DFT results

VMnAg5 (Cm), +1.12% shear strain between [010] and [001]
functional: PBE
remark: not the ground state
net magnetic moment μ: 0.97 μB per atom